DFT results

AgO4PZn (P2_1/c, No. 14) / r2SCAN / energy above hull 0.0 meV/atom / cohesive energy 4.53 eV/atom / density 4.53 g/cm³
Ca7CuPt2O12 (C2) / r2SCAN / energy above hull 15 meV/atom / cohesive energy 5.25 eV/atom / density 5.57 g/cm³ / formation energy with spin-orbit coupling -2.354 eV/atom